First-principles data

Calculations on a Ga atom (bonded to 4 O; 3.12 Å from the defect) at an O vacancy holding two H (charge 0; as two H on metals; the missing O was bonded to 1 In, 1 Ga and 1 Zn; nearest metals Ga at 1.9 Å, Zn at 2.3 Å, In at 2.5 Å, Ga at 2.8 Å and Ga at 3.1 Å) in InGaZnO₄ in the amorphous state with DFT (r2SCAN) (remark: not checked against measurements; a learned potential made the glass; includes a lasting rearrangement of the glass; with the core hole its sign may differ) yield an initial-state gallium 1s core-electron binding energy minus its mean value in the film without defects of 0.27 eV and an initial-state contribution to the Ga 1s binding energy shift, referenced to the same atom with no defect present of 0.18 eV.
Calculations on a Ga atom (bonded to 5 O; 2.95 Å from the defect) at interstitial H (charge -1; as a hydroxyl; nearest metals Ga at 2.4 Å, Ga at 2.4 Å, Ga at 2.8 Å, Ga at 3.0 Å and Ga at 3.3 Å) in Ga₂O₃ in the amorphous state with DFT (r2SCAN) (remark: not checked against measurements; a learned potential made the glass; metals trap two of the electrons, and in HSE06 such forms are almost never as stable as charge +1; includes a lasting rearrangement of the glass; without the cell's charged background, about 0.2 eV higher per unit of positive charge; with the core hole its sign may differ) yield an initial-state gallium 1s core-electron binding energy minus its mean value in the film without defects of 0.01 eV and an initial-state contribution to the Ga 1s binding energy shift, referenced to the same atom with no defect present of -0.06 eV.
Calculations on a Ga atom (bonded to 4 O; to 5 O without the defect; 2.49 Å from the defect) at an O vacancy (charge 0; the missing O was bonded to 1 In, 2 Ga and 1 Zn; nearest metals Ga at 1.6 Å, In at 1.7 Å, Ga at 2.5 Å, Zn at 2.6 Å and In at 3.8 Å) in amorphous In-Ga-Zn oxide (In:Ga:Zn = 1:2:1) with DFT (r2SCAN) (remark: not checked against measurements; a learned potential made the glass; with the core hole its sign may differ) yield an initial-state gallium 1s core-electron binding energy minus its mean value in the film without defects of 0.14 eV and an initial-state contribution to the Ga 1s binding energy shift, referenced to the same atom with no defect present of 0.03 eV.